CaMg4Zn2 [P42/mnm] by r²SCAN (remark: metallic, and in good metals electrons carry most of the heat) -> bulk/shear modulus ratio 2.05, longitudinal elastic wave velocity (vl) 4.94 km/s, transverse wave speed cT 2.68 km/s, average acoustic velocity 2.99 km/s, Debye temperature TD 317 K, lower limit of lattice thermal conductivity 0.72 W m⁻¹ K⁻¹